Computed values

mBEEF gives GeNi2Si5Zr6 (space group P1, triclinic) (two solute atoms far from each other) (remark: doubtful: it includes the strain energy of another functional's geometry) a pairwise interaction energy ΔE_int (positive = repulsive) of 0.024 eV.
HSE gives BrNb24Te7 (space group Pmmm, orthorhombic) (intermediate pair) (remark: doubtful: it includes the strain energy of another functional's geometry) a pairwise interaction energy ΔE_int (positive = repulsive) of -0.038 eV.
SG4 gives Ir8O15Si (space group P1, triclinic) (two solute atoms far from each other) (remark: doubtful: it includes the strain energy of another functional's geometry) a pairwise interaction energy ΔE_int (positive = repulsive) of -0.458 eV.
HSE gives Ba4CuPt7 (space group C2221) (middle pair) (remark: doubtful: it includes the strain energy of another functional's geometry) a pairwise interaction energy ΔE_int (positive = repulsive) of 0.037 eV.
GGA-PBEsol predicts that Cd5HgSbSe5 (space group R3, rhombohedral) (intermediate pair) (remark: doubtful: the reference from which the result counts may be unsound) has a pairwise interaction energy ΔE_int (positive = repulsive) of -0.249 eV.
OFR2 predicts that I2PTa2Te7 (space group P1, triclinic) (two solute atoms far from each other) (remark: doubtful: it includes the strain energy of another functional's geometry) has a pairwise interaction energy ΔE_int (positive = repulsive) of -0.426 eV.
r²SCAN predicts that Fr6Ga8Sn (space group Cm, monoclinic) (closely spaced dopants) has a pairwise interaction energy ΔE_int (positive = repulsive) of 0.092 eV.
PBEsol+D3(BJ) gives Al6As10Ga9P3Te2 (space group P1, triclinic) (two solute atoms far from each other) (remark: doubtful: it includes the strain energy of another functional's geometry) a pairwise interaction energy ΔE_int (positive = repulsive) of -0.025 eV.
SevenNet-l3i5 (machine-learned potential) gives B7GaNb6Ti2 (space group Cm, monoclinic) (closely spaced dopants) a pairwise interaction energy ΔE_int (positive = repulsive) of 0.141 eV.
r2SCAN+rVV10 predicts that Ge5N6O3Re (space group P1, triclinic) (two solute atoms far from each other) (remark: doubtful: it includes the strain energy of another functional's geometry) has a pairwise interaction energy ΔE_int (positive = repulsive) of -0.088 eV.
r²SCAN predicts that Ba2O6SSi2Zn (space group P1, triclinic) (closely spaced dopants) has a pairwise interaction energy ΔE_int (positive = repulsive) of 0.833 eV.
HSE gives Ir13RhTi2 (space group Cm, monoclinic) (closely spaced dopants) (remark: doubtful: it includes the strain energy of another functional's geometry) a pairwise interaction energy ΔE_int (positive = repulsive) of 0.016 eV.
r2SCAN+D3(BJ)-ATM predicts that Al13Ga9Sr6Zn2 (space group C2, monoclinic) (intermediate pair) (remark: doubtful) has a pairwise interaction energy ΔE_int (positive = repulsive) of 0.062 eV.
r²SCAN predicts that AsCd2Pb4Sn2Te7 (space group Cm, monoclinic) (two solute atoms far from each other) (remark: doubtful: it includes the strain energy of another functional's geometry) has a pairwise interaction energy ΔE_int (positive = repulsive) of -0.015 eV.
GGA-PBEsol predicts that Fe8Al7Pt (space group Fd-3m) (far pair) (remark: doubtful: the cells may differ in a second way, such as a distortion that only some of them made, so their differences needn't come from the stated change) has a pairwise interaction energy ΔE_int (positive = repulsive) of -0.174 eV.
BEEF-vdW gives Mg2Al4Ti2SO11 (space group P1) (close pair) (remark: doubtful: it includes the strain energy of another functional's geometry) a pairwise interaction energy ΔE_int (positive = repulsive) of -0.690 eV.
GGA-PBEsol gives As7Ge4SiZn4 (space group P1, triclinic) (intermediate pair) a pairwise interaction energy ΔE_int (positive = repulsive) of 0.049 eV.
DFT-LDA gives Al7GeTi8 (space group Fmmm, orthorhombic) (intermediate pair) (remark: doubtful: it includes the strain energy of another functional's geometry) a pairwise interaction energy ΔE_int (positive = repulsive) of 0.042 eV.
HSE gives Al7CoPd4 (space group Immm, orthorhombic) (closely spaced dopants) (remark: doubtful: it includes the strain energy of another functional's geometry) a pairwise interaction energy ΔE_int (positive = repulsive) of -0.143 eV.
r²SCAN predicts that Ga3B15P16O2 (space group P3) (far pair) (remark: doubtful: the cells may differ in a second way, such as a distortion that only some of them made, so their differences needn't come from the stated change) has a pairwise interaction energy ΔE_int (positive = repulsive) of -1.473 eV.
PET-OMat-S (machine-learned potential) predicts that Au5Li2Ni13 (space group I-4, tetragonal) (two solute atoms far from each other) has a pairwise interaction energy ΔE_int (positive = repulsive) of 0.096 eV.
r²SCAN gives MgYZn11 (space group P1, triclinic) (closely spaced dopants) (remark: doubtful: the reference from which the result counts may be unsound) a pairwise interaction energy ΔE_int (positive = repulsive) of 0.089 eV.
r²SCAN predicts that Nb2Si25C27 (space group Imm2) (close pair) has a pairwise interaction energy ΔE_int (positive = repulsive) of -0.719 eV.
r²SCAN gives Co6Ge5Mn6W (space group P-62m, hexagonal) (intermediate pair) (remark: doubtful: it includes the strain energy of another functional's geometry) a pairwise interaction energy ΔE_int (positive = repulsive) of 0.044 eV.